Computed values

When BiNbO4 (C2/c) is calculated with TASK, the median energy of optical transitions is 7.570 eV.
We ran GGA-PBEsol on triclinic ZnGa2S2TeSe (P1, no. 1) (-0.8% strain applied along the [001] axis) and found that its median energy of optical transitions is 4.790 eV, its strain-induced change in total energy is 0.409 meV/atom and its axial stress under uniaxial loading (tensile positive) is -0.620 GPa.
When monoclinic InLaGe2O7 (C2/m, no. 12) is calculated with r²SCAN, the median energy of optical transitions is 10.05 eV.
When magnesium metasilicate post-perovskite (Cmcm, no. 63) (biaxial ε_∥ = -1%, (001) plane) is calculated with GGA-PBEsol, the median energy of optical transitions is 13.09 eV, the strain-induced change in total energy is 2.912 meV/atom and the mean biaxial stress (tension positive) is -5.330 GPa.
When hexagonal tellurium trioxide (P6322, no. 182) is calculated with r²SCAN (remark: doubtful: two programs disagree under PBEsol), the median energy of optical transitions is 8.412 eV.
We ran GGA-PBEsol on cubic BaHfPb2O6 (F-43m, no. 216) and found that its median energy of optical transitions is 6.147 eV.
When PbHfS3 (R-3) is calculated with r²SCAN, the median energy of optical transitions is 4.307 eV.
We ran GGA-PBEsol on orthorhombic Ba2LaAcO4Br2 (Amm2, no. 38) and found that its median energy of optical transitions is 7.702 eV.